Computed values

We ran r2SCAN+rVV10 on In-site Ga (site 1 of 2) in In3NiSc4 in P4/mmm, No. 123 (substituted fraction x = 1/12) and found that its DOS near E_F (about ±0.4 eV) is 0.524 states/eV per atom, its spin polarization near E_F is 21.05 % and its maximum local spin moment is 0.413 Bohr magnetons.
We ran HSE06 hybrid DFT on a neutral Zn antisite on the Sn site in RuSn4Zn in I4/mcm, No. 140 (24 atoms per supercell) (remark: doubtful) and found that its DOS near E_F (about ±0.4 eV) is 0.177 states/eV per atom.
We ran DFT (PBEsol) on Pt-site Ni in In4MgPt in I4/mcm, No. 140 (substituted fraction x = 1/4) and found that its DOS near E_F (about ±0.4 eV) is 0.382 states/eV per atom.
We ran r2SCAN meta-GGA on Al2LaPd4Zn in R-3m, No. 166 and found that its DOS near E_F (about ±0.4 eV) is 0.429 states/eV per atom.
When C-site P (site 4 of 4) in C7Ta4V3 in R-3m, No. 166 (4.76% P doping) is calculated with HSE06 hybrid DFT, the DOS near E_F (about ±0.4 eV) is 0.349 states/eV per atom.
We ran HSE06 hybrid DFT on a neutral Pd-on-Pt antisite (site 1 of 4) in Pt9Pd2Au in P4/mmm (24-atom cell) and found that its DOS near E_F (about ±0.4 eV) is 1.051 states/eV per atom.
We ran r2SCAN+rVV10 on Mg-site Li (site 2 of 3) in Cu4Mg5Rh in P4/mmm, No. 123 (substituted fraction x = 1/20) and found that its DOS near E_F (about ±0.4 eV) is 0.289 states/eV per atom.
When a neutral interstitial H atom in CdCu4Yb in F-43m, No. 216 (24 atoms per supercell) is calculated with DFT-LDA (remark: doubtful), the DOS near E_F (about ±0.4 eV) is 0.434 states/eV per atom.
We ran DFT (PBEsol) on CoFe4Ge2Ir in P-4m2, No. 115 and found that its DOS near E_F (about ±0.4 eV) is 0.656 states/eV per atom, its spin polarization near E_F is -18.54 % and its maximum local spin moment is 2.732 Bohr magnetons.
We ran OFR2 on a neutral vacant Ta site in Nb6Ta in I4/mmm, No. 139 (35 atoms per supercell) and found that its DOS near E_F (about ±0.4 eV) is 1.369 states/eV per atom.
When MnAl5 in P6322 is calculated with DFT (PBEsol), the DOS near E_F (about ±0.4 eV) is 0.425 states/eV per atom, the Hill shear modulus is 77.92 GPa, the modulus of elasticity (Hill average) is 192.4 GPa, the elastic constant C11 is 213.3 GPa, the elastic constant C12 is 71.46 GPa and the elastic constant C13 is 67.71 GPa.
When a neutral vacant Pd site (next to 11 Pd and 1 Rh) in Pd8Rh in I4/mmm, No. 139 (27 atoms per supercell) is calculated with r2SCAN+SOC, the DOS near E_F (about ±0.4 eV) is 1.671 states/eV per atom.
When 6R-Se2Ta is calculated with r2SCAN meta-GGA, the DOS near E_F (about ±0.4 eV) is 0.535 states/eV per atom.
When a neutral Cu antisite on the W site (14-fold site) in Cu4W in Pm, No. 6 (30 atoms per supercell) is calculated with r2SCAN meta-GGA, the DOS near E_F (about ±0.4 eV) is 0.522 states/eV per atom.
When Ba4Ge2O in P2_1/m, No. 11 is calculated with HSE06 hybrid DFT, the DOS near E_F (about ±0.4 eV) is 0.204 states/eV per atom.
When Pd-site Re (site 2 of 2) in D022 Pd3Ta (3.7% Re doping) is calculated with HSE06 hybrid DFT, the DOS near E_F (about ±0.4 eV) is 0.338 states/eV per atom.
We ran HSE06 hybrid DFT on Al-site In (site 1 of 6) in Al6Cu3Ru in P3m1, No. 156 (substituted fraction x = 1/18) and found that its DOS near E_F (about ±0.4 eV) is 0.178 states/eV per atom.
We ran DFT (PBEsol) on a neutral vacant vanadium site in a sheet of HfS2Se2V (36 atoms per supercell) and found that its DOS near E_F (about ±0.4 eV) is 0.425 states/eV per atom, its spin polarization near E_F is 24.88 %, its total spin magnetic moment of the cell is 2.742 Bohr magnetons and its maximum local spin moment is 1.135 Bohr magnetons.
We ran MGGAC on a neutral native Se interstitial in CSe5Y6 in C2/m, No. 12 (36 atoms per supercell) and found that its DOS near E_F (about ±0.4 eV) is 0.328 states/eV per atom.
We ran DFT (PBEsol) on Si-site Co (site 5 of 5) in CSi5Sn6 in Cm, No. 8 (substituted fraction x = 1/15) (remark: doubtful: this method may have relaxed the cell to another structure than the given one) and found that its DOS near E_F (about ±0.4 eV) is 0.200 states/eV per atom.
When NpSi2 in C2/c, No. 15 is calculated with HSE06 hybrid DFT, the DOS near E_F (about ±0.4 eV) is 0.465 states/eV per atom and the maximum local spin moment is 3.565 Bohr magnetons.
We ran r2SCAN meta-GGA on Hf-site Ta (15-fold site) in AlHf3N in Cmcm, No. 63 (substituted fraction x = 1/18) and found that its DOS near E_F (about ±0.4 eV) is 0.442 states/eV per atom.
When PdPt5Te12 in C2/m, No. 12 is calculated with DFT-LDA, the DOS near E_F (about ±0.4 eV) is 0.381 states/eV per atom.
When Au substituting for Cu in CuAl2O4 in I41/amd (1 in 4) is calculated with OFR2, the DOS near E_F (about ±0.4 eV) is 0.458 states/eV per atom, the spin polarization near E_F is -66.54 %, the total spin magnetic moment of the cell is 3.986 Bohr magnetons and the maximum local spin moment is 0.662 Bohr magnetons.